Computed values

formula, space group, system, functional, remark, result
"InGaZnO4 (amorphous, quench rate = 3 K/ps)", -, "O atom (bonded to 2 In, 1 Ga and 1 Zn; 3.55 Å from the defect) at interstitial H (charge -1; as a hydroxyl; nearest metals Ga at 2.4 Å, Zn at 2.6 Å, Ga at 2.6 Å, In at 2.7 Å and In at 2.9 Å)", HSE06 on r2SCAN geometries, "such values missed their lab check; a learned potential made the glass; metals trap two of the electrons, and in HSE06 such forms are almost never as stable as charge +1; includes a lasting rearrangement of the glass", quadrupole coupling C_Q of ¹⁷O -1.70 MHz
zinc-blende Ge0.5Si0.5, F-43m, "point defect Al(Si), ordered approximant, net defect charge -1 e, 1×10²⁶ defects/m³, e-ph scattering omitted", r2SCAN + T-matrix and Boltzmann transport, "this method missed its lab check on dopants that give free carriers; the change in the bonds probably reaches beyond the atoms calculated; the real, disordered material conducts heat much less well", lattice thermal conductivity at 300 K (free paths limited by boundaries to 20 nm) 9.44 W/(m K); lattice thermal conductivity at 300 K (free paths limited by boundaries to 100 nm) 23.6 W/(m K); lattice thermal conductivity at 300 K (free paths limited by boundaries to 1000 nm) 53.8 W/(m K)
amorphous In-Ga oxide (In:Ga = 3:1), -, "Ga atom (bonded to 4 O at 1.84 to 1.93 Å), defect-free, quenched sample 3", HSE06 on r2SCAN geometries, such values missed their lab check; a learned potential made the glass, quadrupole coupling C_Q of ⁷¹Ga -22.1 MHz
amorphous 10:1:1 indium-gallium-zinc oxide, -, "O atom (bonded to 2 In and 1 Zn; 3.36 Å from the defect) at an O vacancy holding one H (charge -1; as H on metal; the missing O was bonded to 3 In; nearest metals In at 2.1 Å, In at 2.1 Å, In at 3.1 Å, In at 3.6 Å and Ga at 3.7 Å)", DFT-r2SCAN, "not checked against measurements; a learned potential made the glass; it may ionize in a larger cell; metals trap two of the electrons, and in HSE06 such forms are almost never as stable as charge +1; includes a lasting rearrangement of the glass; without the cell's charged background, about 0.2 eV higher per unit of positive charge; with the core hole its sign may differ", initial-state O 1s binding-energy shift (relative to its element's mean in the defect-free film) -0.58 eV; initial-state O 1s binding-energy shift (relative to the same atom without the defect) -0.08 eV
reaction Ni(PF3)4(g) + e⁻ → Ni(PF3)3⁺(g) + PF3⁻(g) + e⁻, -, -, B2GP-PLYP-D3(BJ)//ωB97X-D3(BJ), not checked against measurements; the double hybrid and the other functionals disagree, thermochemical threshold energy at 0 K 11.71 eV
C15 ScIr2, Fd-3m, crystal structure from r2SCAN, r2SCAN + SOC + Boltzmann transport with a constant mean free path, not checked against measurements; the lattice has imaginary phonons at 295 K in one or more functionals, "transverse orbital magnetoresistance Δρ/ρ (averaged over three axes, with field times mean free path at 100 T nm) 2.1 %; transverse orbital magnetoresistance Δρ/ρ (averaged over three axes, with field times mean free path at 1000 T nm) 59 %; longitudinal orbital magnetoresistance Δρ/ρ (averaged over three axes, with field times mean free path at 100 T nm) 0.52 %; longitudinal orbital magnetoresistance Δρ/ρ (averaged over three axes, with field times mean free path at 1000 T nm) 9.5 %"
reaction H2* + Cl* → HCl* + H* on Si-terminated C54-TiSi2(111), -, -, RPBE//rev-vdW-DF2, not checked against measurements, reaction energy (each species adsorbed separately) 0.56 eV
gaseous SiH2(NMe2)2, -, -, PBE0-D3(BJ), -, dipole moment 0.87 D; HOMO energy -6.24 eV; calculated HOMO-LUMO gap 6.02 eV; zero-point energy 479.2 kJ/mol; standard entropy at 298 K 412 J/(mol K); harmonic wavenumber of the strongest infrared band 2984 cm-1
"OH(ads) on tetragonal WSi2(112), Si termination", -, slab cell with a surface area of 1.24 nm², rev-vdW-DF2, the surface itself rearranges, work function (14.5 per nm²) 3.60 eV; mean Bader charge per adsorbate (14.5 per nm²) -0.81 e
bilayer of α-In2Se3-type Ga2S3 (fourfold side down) in AbBcA BcCaB stacking, -, "stacking listed bottom to top, anions in uppercase", optB86b-vdW, not checked against measurements, valence band maximum relative to the vacuum above -6.926 eV; conduction band minimum relative to the vacuum above -6.552 eV
chlorinated m-HfO2(-111) with Cl coverages of 2.3 nm⁻² terminal and 6.9 nm⁻² bridging, -, "etch step *HfCl3 + HF(g) → *HfCl3-F + H (on 1 O) (HF splitting its H-F bond), 1.31 nm² slab cell", transition-state theory on rev-vdW-DF2//r2SCAN+rVV10, not checked against measurements; includes the strain of a crowded layer, "log10 of the rate of crossing the barrier in s⁻¹ (from the gas at 1 Torr, per free site, 25 °C) -9.9; log10 of the rate of crossing the barrier in s⁻¹ (from the gas at 1 Torr, per free site, 250 °C) -4.8; log10 of the rate of crossing the barrier in s⁻¹ (from the gas at 1 Torr, per free site, 600 °C) -1.9; log10 of the rate constant of crossing the barrier in s⁻¹ (from the adsorbed state, 25 °C) -5.1; log10 of the rate constant of crossing the barrier in s⁻¹ (from the adsorbed state, 250 °C) 2.1; log10 of the rate constant of crossing the barrier in s⁻¹ (from the adsorbed state, 600 °C) 5.8"
Al(CH3)3Cl* on Ru(0001), -, -, rev-vdW-DF2, "a bond is so stretched that an adsorbate may be little more than its pieces; some starts fell apart, so it may be short-lived", net Bader charge on the adsorbate 0.03 e; work function change on adsorption (one adsorbate per 1.02 nm²) -0.60 eV; highest harmonic wavenumber of the adsorbate 3012 cm-1
monoclinic ZrO2, P2_1/c, "point defect Ta(Zr), lowest-energy configuration for each charge state", DFT-HSE06, the supercell may bias an open shell's anisotropy; not checked against measurements, transition level above the valence band top at a hydrostatic volume change of -1.5% (+1/0) 4.659 eV; transition level above the valence band top at a hydrostatic volume change of +1.5% (+1/0) 4.597 eV; transition level above the valence band top at -2% biaxial strain in the (001) plane (+1/0) 4.767 eV; transition level above the valence band top at +2% biaxial strain in the (001) plane (+1/0) 4.524 eV; transition level above the valence band top at -1% strain under uniaxial stress along [100] (+1/0) 4.662 eV; transition level above the valence band top at +1% strain under uniaxial stress along [100] (+1/0) 4.571 eV
α-cristobalite SiO2(101) with 2.4 OSiMe3 and 2.4 OH per nm², -, "etch step (*O)Si(CH3)3 + HF(g) + NH3(g) → (*O)SiF(CH3)2 + CH4(g) + NH3(g) (HF replacing CH3, with NH3 as the proton's relay), 1.63 nm² cell", rev-vdW-DF2//r2SCAN+rVV10, not checked against measurements; a better way to the gas may need less, desorption energy of both gaseous products 0.61 eV
the reaction Mo(C6H6)* + O* → Mo* + cyclo[CH(O)CHCHCHCHCH]* on Mo(321), -, -, RPBE//rev-vdW-DF2, this method puts whole depositions too far uphill, reaction energy (each species adsorbed separately) 1.55 eV
aqueous equilibrium [Sn(H2O)6]⁴⁺ ⇌ [Sn(OH)(H2O)5]³⁺ + H⁺, -, -, LC-ωPBE-D3(BJ)/SMD//B3LYP-D4 with no outer waters and a literature proton hydration energy, the same calculation in ωB97M-V/SMD missed its lab check; the method's mean absolute error on like measurements is 4.1 log units, pKa at 25 °C -14.8
aqueous-phase reaction in which the HO2⁻ anion oxidizes the Si-H bond of a Si(SiH3)2F-H cluster used to model silicon, -, "1 M etchant, +3 explicit H2O, multi-step oxidation", ωB97M-V/C-PCM//B3LYP-D4, "this method missed its lab check; probably too high, as this functional overestimates saddles with a long O-O bond", "Gibbs energy barrier at 25 °C (largest rise from the reactants or any minimum reached first) 74.3 kJ/mol; log10 of the Eyring rate per bond in s⁻¹ (25 °C, 1 mol/L of etchant) -0.2"
2×1-reconstructed Si(100) slab with both atoms of every dimer singly F-terminated, -, "Cl atom (in Cl3Hf; bonded to Hf; one of 3 alike) of reacted HfCl4 (split into Cl3FHf (with F from the slab, on F) and Cl (on Si)), adsorbed at an areal density of 0.85/nm²", r2SCAN ΔSCF on r2SCAN+rVV10 geometries, "its lab check passed, but had no case like this; other products may be lower", "core-level Cl 2p3/2 binding energy (from the vacuum level of the adsorbate-free surface, calibrated to one measured line) 204.83 eV"
gas-phase reaction InH3(OH2) → InH3 + H2O, -, -, PBE0-D3(BJ), this method missed its lab check, bond dissociation enthalpy at 298 K 42.2 kJ/mol; reaction entropy at 298 K and 1 bar 104 J/(mol K)
"borophosphosilicate glass (Si28B6P4O75, B:P:Si = 3:2:14)", -, "reaction P-O + NH3 → P-NH2 + H-O of one molecule with one P-O bond, one typical site, d(P–O) = 1.57 Å, ∠P–O–Si = 138°, attacked P coordination 4 O, leaving O coordination 1 P + 1 Si", transition-state theory on r2SCAN+rVV10, "not checked against measurements; the glass is a bond-switching model; other bonds change too; the highest of 2 saddles; the H passes by way of another atom; includes the molecule's move from another atom, where it may react more easily; a higher saddle may lie on the way; no tunnelling or back reaction", "log10 of the prefactor in s⁻¹ (including the zero-point term, 25 °C) 15.6; log10 of the rate constant in s⁻¹ (once the molecule is beside the bond, 400 °C) 0.3; log10 of the prefactor in s⁻¹ (including the zero-point term, 400 °C) 14.3; log10 of the rate constant in s⁻¹ (once the molecule is beside the bond, 900 °C) 5.9; log10 of the prefactor in s⁻¹ (including the zero-point term, 900 °C) 13.9"
CsCl-type RuGa, -, -, r2SCAN + SOC + Boltzmann transport, the same calculation in r2SCAN missed its lab check, "electron mean free path at 295 K, as ρλ over the phonon-limited resistivity 5.58 nm; current-weighted electron mean free path at 295 K 6.03 nm"
bcc W(110) capped with a thin melt-quenched TaN layer, -, "layer coverage 44 nm⁻², mean over 2 configurations, surface supercell area 114 Å²", DFT-r2SCAN, not checked against measurements; a learned potential made the layer, fraction of reflected electrons that keep their in-plane wavevector 0.32; fraction of electrons reflected into another band 0.39
SiCl2OC(CH3)(CHC(CH3)(O))* → acac* + SiCl2* on the Si-terminated CoSi2(111) surface, -, acac: acetylacetonate, r2SCAN+rVV10//rev-vdW-DF2, the same calculation in rev-vdW-DF2 missed its lab check, activation barrier from the adsorbed reactant 0.81 eV
2H-WSe2, -, "point defect N(i), μi = μi(pure element) for every species", DFT-HSE06, not converged with the cell's size; a lower state may be missing; not checked against measurements, formation energy with Fermi level at valence band top (charge +1) 2.80 eV
bare bixbyite In2O3(111), -, "etch step CHF3(g) → CHF2 (on 1 O) + F (on 2 In) (CHF3 breaking its C-F bond), 1.78 nm² cell", r2SCAN+rVV10, not checked against measurements, activation barrier (from the adsorbed state) 1.83 eV; transition-state energy (relative to the separated reactants) 1.21 eV; reverse barrier 3.47 eV; overall barrier (largest rise from any state to a later one) 1.83 eV
CO adsorbed on bare Co(0001), -, "coverage 1.19 per nm², intact", RPBE, -, shortest bond from adsorbate C to surface Co 1.97 Å
NH2 adsorbed on bare Rh(111), -, "coverage 1.01 per nm², intact", r2SCAN+rVV10, -, shortest bond from adsorbate N to surface Rh 2.05 Å; largest change in N-H bond length on adsorption -0.010 Å
gaseous ZrCp2Me⁻, -, anion of: bis(cyclopentadienyl)(methyl)zirconium, ωB97M-V//ωB97X-D3(BJ), a ground state's spin is unsure, ground-state spin multiplicity 1
gaseous Ru(CO)3(N2)⁺, -, "doublet, cation of: tricarbonyl(dinitrogen)ruthenium", ωB97X-D3(BJ), -, shortest Ru-C distance (center to ligand) 1.921 Å; longest Ru-C distance (center to ligand) 2.003 Å; Ru-N distance (center to ligand) 2.117 Å; smallest C-Ru-C angle 89 degrees; largest C-Ru-C angle 178 degrees; smallest C-Ru-N angle 91 degrees
glassy Ga2O3, -, "O atom (bonded to 4 Ga; 2.95 Å from the defect) at an O vacancy holding one H (charge +1; as H on metal; the missing O was bonded to 3 Ga; nearest metals Ga at 1.7 Å, Ga at 1.9 Å, Ga at 2.5 Å, Ga at 3.1 Å and Ga at 3.5 Å)", DFT-r2SCAN, "not checked against measurements; a learned potential made the glass; without the cell's charged background, about 0.2 eV higher per unit of positive charge; with the core hole its sign may differ", initial-state O 1s binding-energy shift (relative to its element's mean in the defect-free film) 0.90 eV; initial-state O 1s binding-energy shift (relative to the same atom without the defect) 0.30 eV
monoclinic AuAl, P2_1/m, "(100) surface orientation, [010] transport direction, no grain boundaries, purely diffuse surface scattering", r2SCAN + a Boltzmann size-effect model, not checked against measurements; its bulk resistivity comes from a calculation that missed its lab check, thin-film resistivity at 295 K (5 nm thick) 24.5 μΩ cm; thin-film resistivity at 295 K (10 nm thick) 19.5 μΩ cm; thin-film resistivity at 295 K (20 nm thick) 16.8 μΩ cm
the reaction Mo(NH2)Cp2* → Mo(NH2)(Cp)* + (Cp)* on Mo/N-terminated β-Mo2N(001), -, -, r2SCAN+rVV10//rev-vdW-DF2, the same calculation in rev-vdW-DF2 missed its lab check, activation barrier from the adsorbed reactant 0.77 eV